1. polar dissociation of an isolated CHFBr<sub>2</sub> molecule to CHBr<sub>2</sub>⁺ and F⁻ by electron impact: ωB97M-V//ωB97X-D3(BJ) (remark: not checked against measurements) thermochemical onset at 0 K 9.34 eV
2. gas-phase dissociative electron attachment e⁻ + Si(nPr)F3 → Si(nPr)F2⁻ + F: CCSD(T)//ωB97X-D3(BJ) (remark: not checked against measurements) thermochemical onset at 0 K 5.44 eV
3. gas-phase dissociative ionization e⁻ + Cu(acac)(CO) → Cu(acac) + CO⁺ + 2 e⁻, acac: acetylacetonato: ωB97M-V//ωB97X-D3(BJ) (remark: not checked against measurements) thermochemical onset at 0 K 15.61 eV
4. gas-phase dissociative electron attachment e⁻ + SnH3Et → SnH3 + C2H5⁻: CCSD(T)//ωB97X-D3(BJ) (remark: not checked against measurements) thermochemical onset at 0 K 2.99 eV
5. the gas-phase dissociative electron attachment e⁻ + CH2FBr → CH2Br⁻ + F: r²SCAN-D4//ωB97X-D3(BJ) (remark: not checked against measurements) thermochemical onset at 0 K 3.83 eV
6. dissociative attachment process e + MoO<sub>2</sub>ClI → Cl + MoO<sub>2</sub>I⁻ in the gas phase: r²SCAN-D4//ωB97X-D3(BJ) (remark: not checked against measurements) thermochemical onset at 0 K 1.86 eV
7. gas-phase dissociative electron attachment e⁻ + Mg(NH2)(OtBu) → Mg(OtBu) + NH2⁻: B2GP-PLYP-D3(BJ)//ωB97X-D3(BJ) (remark: not checked against measurements) thermochemical onset at 0 K 2.85 eV
8. dissociative attachment process e + H<sub>2</sub>S<sub>2</sub> → H⁻ + HSS in the gas phase, parent molecule: disulfane: ωB97M-V//ωB97X-D3(BJ) (remark: not checked against measurements) thermochemical onset at 0 K 2.35 eV
9. electron-induced loss of a singly charged hydrogen cation from gas-phase GaHI leaving neutral GaI and 2 free electrons: ωB97M-V//ωB97X-D3(BJ) (remark: not checked against measurements) thermochemical onset at 0 K 14.48 eV
10. electron-induced loss of a singly charged fluorine cation from gas-phase GaOF leaving neutral GaO and 2 free electrons: PBE0-D3(BJ)//ωB97X-D3(BJ) (remark: not checked against measurements) thermochemical onset at 0 K 21.92 eV
11. gas-phase dissociative electron attachment e⁻ + acac → CH3CCHC(O)CH3⁻ + O, parent molecule: the neutral radical of the acetylacetonato ligand: PBE0-D3(BJ)//ωB97X-D3(BJ) (remark: not checked against measurements) thermochemical onset at 0 K 4.12 eV
12. the gas-phase dissociative electron attachment e⁻ + ReO3F → ReO2F + O⁻: CCSD(T)//ωB97X-D3(BJ) (remark: not checked against measurements; some of this molecule's thresholds have a large triples correction) thermochemical onset at 0 K 4.47 eV